monoclinic LiCd₂InTe₃Se in #8 / PBEsol (remark: doubtful) / static dielectric constant 11
orthorhombic CsRbPbBrI₃ in #44 / LDA (remark: doubtful: it includes the strain energy of another functional's geometry) / formation energy -1.4 eV/atom
BaSrAuAs in F-43m / MS2 / calculated smallest direct gap 0.948 eV
tetragonal Zn₄S₃Se in #139 / LDA (remark: doubtful: it includes the strain energy of another functional's geometry) / formation energy -0.5 eV/atom